* Co8Nb3Ta (P-4m2), ε_biax = -3% in the (001) plane: PBE calculated E_g 0.00 eV